Calculated properties

amorphous InGaZnO_x (In/Ga/Zn molar ratio 10/1/1), O atom (neighbours Ga at 1.84 Å (which has 4 O), Zn at 1.91 Å (4 O), In at 2.13 Å (5 O), In at 2.51 Å (6 O); 2.54 Å from the defect) at an O vacancy with one H 2.5 Å away (charge -1; as H on metal; the missing O was bonded to 2 In and 1 Ga; the metals nearest to the vacant site are In at 1.4 Å, Ga at 1.6 Å, In at 2.2 Å, In at 3.2 Å and In at 3.5 Å) / LAK on r²SCAN geometries (remark: such values missed their lab check; a learned potential made the glass; metals trap two of the electrons, and in HSE06 such forms are almost never as stable as charge +1) / nuclear quadrupole coupling constant C_Q of ¹⁷O: 3.82 MHz / EFG asymmetry parameter η: 0.58
LaF3 surface with (0001) orientation, ligand transfer F* + SnCl4 → Cl* + SnFCl3, which hands Cl to a top La atom (originally bonded to 9 F), lateral cell area of 1.33 nm² / r²SCAN+rVV10 (remark: this method missed its lab check on barriers; a lower path may exist) / Ea from the adsorbed state: 0.91 eV / energy of the transition state relative to the isolated reactants: -0.38 eV / reverse barrier from the adsorbed products: 0.81 eV / overall activation barrier including product desorption (maximum energy increase from any state to a subsequent one): 1.46 eV
cation-codoped polar orthorhombic HfO2 containing Al (3.12% of cation sites) and P (3.12% of cation sites), stress-free, one Hf30AlPO64 SQS, monodomain, 1 = long axis, 3 = polarization direction with fluorite as the nonpolar reference / DFT (PBEsol) (remark: not checked against measurements; a more distorted form of the stress-free polar phase is lower) / d33: -1.5 pm/V / d31: -5.2 pm/V / d32: -2.2 pm/V / d15: -4.1 pm/V / d24: 9.9 pm/V / clamped-film piezoelectric coefficient d33,f along c: -3.74 pm/V
hexagonal gallium(III) nitride, Mn dopant on a Ga site next to a Ca dopant on a Ga site, charge 0, spin 3/2, about Cs symmetry, nucleus: Ca with 4 N at 2.21 to 2.29 Å, part of the defect, 3.17 Å from the atom with the most spin / PBEsol on HSE06 geometries / quadrupole coupling constant e²qQ/h of ⁴³Ca: -1.57 MHz / spin density integrated over the atom's Voronoi cell: 0.005 electrons
short-circuited W(110)/Pca2_1-HfO2(001)/W(110) heterostructure, film of 8 cation layers, bcc W adopting the film's in-plane lattice, abrupt interfaces, one polarization domain, polarization with cubic fluorite as the zero, top-interface outermost cations each with 1/2 O less and 1/2 N more, P oriented toward the top interface / TASK on r²SCAN+rVV10 geometries (remark: not checked against measurements) / Φn(top interface) − Φn(stoichiometric top interface): -1.08 eV
orthorhombic (Pca2_1) Hf0.5Zr0.5O2(001) ferroelectric capacitor with O-terminated RuO2(100) electrodes at zero bias, 8 cation planes thick, ordered alloy, rutile RuO2 strained to fit the film, abrupt single-domain model, polarization counted from cubic fluorite, with 1 O added for each outermost cation at its top interface / r²SCAN+rVV10 (remark: not checked against measurements; carriers spilled into the film in r2SCAN+rVV10, so barriers and fields reflect a pinned band edge, not the interface; sensitive to spin; such voltages were far off in lab checks, mostly with the wrong sign) / built-in potential Vbi (n-type Schottky barrier at the top electrode minus that at the bottom, at D = 0): 1.75 V
dissociation SiH3N(CH3)2* → SiH2N(CH3)2* + H* on the mixed Ni/Si-terminated NiSi(111) surface precovered with 1.9 dmap per nm², 1.54 nm² cell, dmap: 1-dimethylamino-2-propoxide / rev-vdW-DF2 (remark: the layer has a lower arrangement that the search missed) / Si–H distance in the transition state, breaking bond: 1.85 Å / modulus of the imaginary harmonic frequency of the transition structure on a rigid slab: 205 cm⁻¹ / net Bader charge on the adsorbate in the activated complex: -0.25 e / ZPE(TS) − ZPE(reactant state): -0.05 eV
adsorbate-free Pt(111), Co atom (in C11H10Co2O5; bonded to 4 C, and to Pt of the surface) of the adsorbed product of the step CCTBA → CO* + C11H10Co2O5* (CCTBA dissociates at its Co-C bond), θ = 0.94 nm⁻² / r²SCAN on r²SCAN+rVV10 geometries (remark: the program warned about the relaxation's electronic state; the product may have lower forms) / atoms-in-molecules (AIM) charge on Co in the ground state: 0.60 e / Bader charge on Co in the core-hole state, including the charge of the hole: 0.43 e / ΔN_Bader of the adsorbate (core-hole state minus ground state, overestimates charge transfer): 1.02
a free-standing (111) film of 6 cation layers cut from monoclinic (P21/c) HfO2, bare, doped with 2 N for O and 1 O vacancy per 49 Å² cell, dopants in the middle layers / r²SCAN+rVV10 (remark: not checked against measurements) / mean Δ bond vector, doped vs undoped, cation layer 1 from the surface, symmetrized over both faces: 0.03 Å / mean Δ bond vector, doped vs undoped, cation layer 2 from the surface, symmetrized over both faces: 0.07 Å / mean Δ bond vector, doped vs undoped, cation layer 3 from the surface, symmetrized over both faces: 0.27 Å
Co2Si (dicobalt silicide) in Pnma, orthorhombic, random distribution of Co on the Si sublattice, defect site fraction 6.2/100 overall, 19% on Si sites, spin-polarized with FM initial guess / DFT (PBEsol) / typical Si–Si nearest-neighbor distance: 3.00 Å / typical separation of Si from its nearest Co neighbour: 2.27 Å / typical Co–Co nearest-neighbor distance: 2.35 Å
reaction Ir(MeCp)(chd)* → Ir(chd)* + (MeCp)* on Ir(211) precovered with 7.7 O per nm², 1.82 nm² cell, chd: 1,3-cyclohexadiene / RPBE//rev-vdW-DF2 (remark: an adsorbate's ring lies on the surface, and has nearly left its metal; an adsorbed state may be short-lived; the reactant is unbound in this method, so this means little) / transition-state energy relative to the adsorbed reactant: 0.02 eV
structurally rearranged amorphous Si3N4 surface bearing NH2 and NH groups, one impact of a neutral 25 eV Ne atom, along the surface normal, aiming point 0.1 Å from the uppermost Si atom, trajectory missing H 0.7 Å above the top by 0.60 Å and N at the top by 0.66 Å, 0 K slab, depth d > 0 below the host's highest atom, d < 0 above it / r²SCAN molecular dynamics (remark: one trajectory, not a mean; a learned potential made the glass) / nearest-neighbor distance of the projectile at t = 27.4 fs: 2.10 Å / nearest-neighbor distance of the projectile at t = 36.4 fs: 1.76 Å / nearest-neighbor distance of the projectile at t = 48.4 fs: 2.07 Å / nearest-neighbor distance of the projectile at t = 59.7 fs: 2.21 Å / nearest-neighbor distance of the projectile at t = 70.5 fs: 1.83 Å / nearest-neighbor distance of the projectile at t = 80.2 fs: 2.59 Å
adsorbate-free Al(111), surface Al atom (bonded to 3 Al, and to C and Zn of the adsorbate; 1.7 Å above the adsorbate-free surface's top heavy atom) beside the adsorbed product of the step ZnEt* → Zn* + Et* (earlier: ZnEt2 dissociates at its bond to Et), θ = 0.91 nm⁻² / PBEsol ΔSCF on r²SCAN+rVV10 geometries (remark: its lab check passed, but had no case like this; the product may have lower forms) / EB(Al 2p3/2) (EF = 0, calibrated to one experimental line): 72.43 eV / Al 2p3/2 chemical shift referenced to the substrate's own Al 2p3/2 line: -0.21 eV
initially bare W(110), then modified (added Cl: 7.1 per nm²), recoil ejection of W from the surface, kick along the outward normal to the W atom, which has 10 W-W and 2 W-Cl bonds to the surface and lies 1.93 Å below the highest atom, 0.85 nm² cell at 0 K, one trajectory after a recoil of 13.18 eV, the departing fragment being the kicked atoms with any ligands that hung on them, less any that have broken away / r²SCAN molecular dynamics / restoring force acting on the outgoing fragment, t = 157.51 fs: 1.03 eV/Å / restoring force acting on the outgoing fragment, t = 202.17 fs: 1.03 eV/Å / restoring force acting on the outgoing fragment, t = 260.22 fs: 1.24 eV/Å / restoring force acting on the outgoing fragment, t = 367.31 fs: 0.20 eV/Å
pre-reactive complex for the protonolysis reaction Ga(CH3)3 + CH3CH2OH → Ga(CH3CH2O)(CH3)2 + CH4 in the gas phase, multiplicity = 1 / ωB97X-D3(BJ) / Ga–C distance (bond broken in the reaction): 1.99 Å / Ga-C Mayer bond order (bond broken by the reaction): 1.00 / H–O distance (bond broken in the reaction): 0.97 Å / H-O Mayer bond order (bond broken by the reaction): 0.94 / Ga–O distance (bond formed in the reaction): 2.21 Å / Mayer bond order of the Ga–O bond formed in the reaction: 0.26
monolayer of MoS2, then modified (S replaced by 2 O: 2.9 per nm²), recoil ejection of S from the surface, single trajectory, S bonded to 4 Mo atoms of the slab and 2.17 Å lower than the highest atom, given 7.75 eV of kinetic energy along the outward normal, 1.40 nm² supercell, T = 0 K / r²SCAN molecular dynamics / displacement of S along the outward surface normal after 106.12 fs: 3.54 Å / displacement of S along the outward surface normal after 130.12 fs: 4.06 Å / displacement of S along the outward surface normal after 151.12 fs: 4.54 Å / displacement of S along the outward surface normal after 172.12 fs: 5.02 Å
the product complex of the gas-phase ligand exchange TaH(CH3)2Cl2 + BH3 → TaH2(CH3)Cl2 + BH2CH3, singlet / PBE0-D3(BJ)//ωB97X-D3(BJ) (remark: not checked against measurements) / enthalpy minus the summed enthalpies of the isolated reactants, all at 298 K: -183.8 kJ/mol
amorphous Ga2O3, Ga atom (with a share of the trapped electrons; neighbours O at 1.86, 1.94, 1.98 and 2.26 Å; nearest metal Ga at 2.53 Å; 1.81 Å from the defect) at an O vacancy with one H 3.0 Å away (charge -1; as H on metal; the missing O was bonded to 3 Ga; the metals nearest to the vacant site are Ga at 1.5 Å, Ga at 1.8 Å, Ga at 2.3 Å, Ga at 3.2 Å and Ga at 3.5 Å) / LAK ΔSCF on r²SCAN geometries (remark: not checked against measurements; a learned potential made the glass; metals trap two of the electrons; without the cell's charged background, about 0.2 eV higher per unit of positive charge) / gallium 2p core-level binding energy minus its mean value in the film without defects: -0.31 eV
the gas-phase ion-pair formation e⁻ + ScH(OiPr)2 → ScH(OiPr)⁺ + OiPr⁻ + e⁻ / ωB97M-V//ωB97X-D3(BJ) (remark: not checked against measurements) / 0 K thermochemical limit for the reaction: 9.30 eV
the aqueous cleavage of the Si-N bond of Si(NH2)2(OH)-NH2 (a cluster model of silicon nitride) by HF with H3PO4, 3 further explicit waters, etchant at 1 mol/L, its parts already together, associative path / ωB97M-V/SMD//B3LYP-D4 (remark: this method missed its lab check) / electronic energy of TS3 (H transfer) relative to the separated reactants: -162.3 kJ/mol / electronic energy ΔE of the fourth reaction intermediate (adduct) referenced to infinitely separated reactants: -164.4 kJ/mol / electronic energy of the fourth transition state relative to the separated reactants (Si-O forms): -136.3 kJ/mol / electronic energy of adduct intermediate I5 measured from the separated-reactant limit: -193.8 kJ/mol / electronic energy of the fifth transition state relative to the separated reactants (2 H transfers): -186.5 kJ/mol / electronic energy of the sixth intermediate relative to the separated reactants (adduct): -230.9 kJ/mol
polar orthorhombic (Pca21) ZrO2 with Sn on 6.25% of the cation sites, clamped to the polar phase's (001) plane at -2% biaxial strain, in its own lowest orientation, one quasi-random Zr30Sn2O64 cell / DFT-LDA (remark: not checked against measurements) / relative energy with respect to the ferroelectric Pca2_1 film: -22.9 meV per formula unit
Hf(NH3)Br4* dissociation into HfBr4* and NH3* on the Hf/N-terminated HfN(100) surface / optB88-vdW//rev-vdW-DF2 (remark: the same calculation in rev-vdW-DF2 missed its lab check; a stray imaginary mode, so a lower structure may lie near; no saddle was found on the path) / forward barrier on the proposed reaction coordinate, measured from the adsorbed reactant: 1.04 eV
a free-standing (010) film of 6 cation layers cut from polar orthorhombic (Pca21) Hf0.5Zr0.5O2, polar axis c, Hf and Zr in alternate planes, 2×1 cell, bare, doped with 1 Si for Hf per 53 Å² cell, dopants in the middle layers / r²SCAN+rVV10 (remark: not checked against measurements; the k-mesh can miss a band edge) / ionization potential (IP) at the face with the higher vacuum level: 8.15 eV / ionization energy (IE) on the side with the lower vacuum energy: 7.97 eV / electron affinity of the surface with the higher vacuum level: 4.29 eV / depth of the conduction band minimum below the lower of the two surface vacuum levels: 4.11 eV / calculated VBM–CBM gap (counting any surface states): 3.86 eV
adsorbate-free Ta(110), Ga atom (in C2H5Ga; bonded to C, and to 3 Ta of the surface) of reacted GaEt3 (split into C2H5Ga (on Ta), C2H5 (on Ta), C2H4 (on Ta) and H (on Ta)), θ = 0.81 nm⁻² / RPBE ΔSCF on r²SCAN+rVV10 geometries (remark: not checked against measurements; other products may be lower) / ΔBE(Ga 2p3/2) + Φ(adsorbate-free surface), relative to Ga coordinated to 3 C in gaseous GaEt3: -2.02 eV